Calculated properties

crystal, space group, functional, energy of mixing from In4AlP3As2 and In4AlP3Sb2 in the Imm2 structure [meV/atom]
In4AlP3SbAs, Cm, HSE06, 3.109